Simulation summary

According to r²SCAN, Hf-doped wurtzite AlN with Hf on 6.25% of cation sites and charge-compensating vacancies on 2.08% of cation sites ((0001) thin film under +1% biaxial strain, one quasirandom Al44Hf3N48 supercell) (remark: the same calculation in r2SCAN+rVV10 missed its lab check) has an optical dielectric constant normal to the c-axis of 4.40 and an ε∞ (E ∥ c) of 4.58.
At the r2SCAN+rVV10 level, Na/Ga co-substituted wurtzite ZnO with cation-site fractions of 25% Na and 25% Ga (fully relaxed Zn24Na12Ga12O48 supercell, one special quasi-random structure) (remark: this method missed its lab check; the gap is narrow, which makes responses unsure) shows an optical dielectric constant normal to the c-axis of 3.89 and an ε∞ (E ∥ c) of 3.95.
At the r²SCAN level, Y-substituted wurtzite AlN (41.7% cation-site substitution) (fully relaxed Al28Y20N48 supercell, one special quasi-random structure) (remark: the same calculation in r2SCAN+rVV10 missed its lab check) shows an optical dielectric constant normal to the c-axis of 5.33 and an ε∞ (E ∥ c) of 5.40.
At the LDA level, Y-substituted wurtzite Al0.75Sc0.25N (8.33% cation-site substitution) ((0001) thin film under +2% biaxial strain, one quasirandom Al32Sc12Y4N48 supercell) (remark: the same calculation in r2SCAN+rVV10 missed its lab check) shows an optical dielectric constant normal to the c-axis of 5.48 and an ε∞ (E ∥ c) of 5.77.
At the r2SCAN+rVV10 level, wurtzite AlN with Mg on 8.33% of the cation sites and Zr on 8.33% of the cation sites ((0001) film at -3% biaxial strain, one quasi-random Al40Mg4Zr4N48 cell) (remark: this method missed its lab check) shows an optical dielectric constant normal to the c-axis of 4.55 and an ε∞ (E ∥ c) of 4.82.
According to r2SCAN+rVV10, wurtzite Al0.67Sc0.33N with charge-compensating vacancies on 2.08% of cation sites and 2.08% of N sites (fully relaxed Al31Sc16N47 supercell, one special quasi-random structure) (remark: this method missed its lab check) has an optical dielectric constant normal to the c-axis of 5.03 and an ε∞ (E ∥ c) of 5.31.
At the GGA-PBEsol level, Zn/Ti co-substituted wurtzite Al0.67Sc0.33N with cation-site fractions of 8.33% Zn and 8.33% Ti (fully relaxed Al24Sc16Ti4Zn4N48 supercell, one special quasi-random structure) (remark: the same calculation in r2SCAN+rVV10 missed its lab check) shows an optical dielectric constant normal to the c-axis of 6.01 and an ε∞ (E ∥ c) of 6.51.
According to r2SCAN+rVV10, wurtzite GaN with Zn on 8.33% of the cation sites and Hf on 8.33% of the cation sites (stress-free, one quasi-random Ga40Zn4Hf4N48 cell) (remark: this method missed its lab check) has an optical dielectric constant normal to the c-axis of 5.66 and an ε∞ (E ∥ c) of 5.88.
At the LDA level, cation-deficient wurtzite Al0.75Sc0.25N with 2.08% of cation sites vacant to compensate O on 6.25% of anion sites ((0001) thin film under +3% biaxial strain, one quasirandom Al35Sc12N45O3 supercell) (remark: the same calculation in r2SCAN+rVV10 missed its lab check) shows an optical dielectric constant normal to the c-axis of 5.07 and an ε∞ (E ∥ c) of 5.32.
According to r²SCAN, La-substituted wurtzite AlN (16.7% cation-site substitution) ((0001) thin film under -1% biaxial strain, one quasirandom Al40La8N48 supercell) (remark: the same calculation in r2SCAN+rVV10 missed its lab check) has an optical dielectric constant normal to the c-axis of 5.10 and an ε∞ (E ∥ c) of 5.24.
At the r2SCAN+rVV10 level, Y-substituted wurtzite Ga0.75Sc0.25N (4.17% cation-site substitution) (fully relaxed Ga34Sc12Y2N48 supercell, one special quasi-random structure) (remark: this method missed its lab check) shows an optical dielectric constant normal to the c-axis of 5.76 and an ε∞ (E ∥ c) of 5.88.
According to r2SCAN+rVV10, Ti-doped wurtzite ZnO with Ti on 4.17% of cation sites and charge-compensating vacancies on 4.17% of cation sites (fully relaxed Zn44Ti2O48 supercell, one special quasi-random structure) (remark: this method missed its lab check) has an optical dielectric constant normal to the c-axis of 4.22 and an ε∞ (E ∥ c) of 4.29.
At the r2SCAN+rVV10 level, wurtzite AlN with Y on 8.33% of the cation sites, with the dopants filling whole columns along c (stress-free, Al44Y4N48 cell) (remark: this method missed its lab check) shows an optical dielectric constant normal to the c-axis of 4.48 and an ε∞ (E ∥ c) of 4.57.
At the LDA level, Lu-substituted wurtzite GaN (16.7% cation-site substitution) ((0001) thin film under +2% biaxial strain, one quasirandom Ga40Lu8N48 supercell) (remark: the same calculation in r2SCAN+rVV10 missed its lab check) shows an optical dielectric constant normal to the c-axis of 6.12 and an ε∞ (E ∥ c) of 6.20.
At the r2SCAN+rVV10 level, Lu-substituted wurtzite Al0.83Sc0.17N (4.17% cation-site substitution) (fully relaxed Al38Sc8Lu2N48 supercell, one special quasi-random structure) (remark: this method missed its lab check) shows an optical dielectric constant normal to the c-axis of 4.71 and an ε∞ (E ∥ c) of 4.90.
At the r²SCAN level, wurtzite AlN with Zn on 8.33% of the cation sites and Hf on 8.33% of the cation sites ((0001) film at -2% biaxial strain, one quasi-random Al40Zn4Hf4N48 cell) (remark: the same calculation in r2SCAN+rVV10 missed its lab check) shows an optical dielectric constant normal to the c-axis of 4.57 and an ε∞ (E ∥ c) of 4.88.